Simulation summary

r2SCAN run on InGaZnO4 (amorphous), O atom (bonded to 1 Ga and 3 Zn; 1.97 Å from the defect) at interstitial H (charge +1; as a hydroxyl; nearest metals Zn at 2.3 Å, In at 2.5 Å, In at 2.6 Å, Ga at 2.8 Å and Zn at 3.0 Å) (remark: such values missed their lab check; a learned potential made the glass; the sign means little, as η is near 1) finished: ¹⁷O NMR quadrupolar coupling parameter C_Q = -3.65 MHz, ηQ = 0.94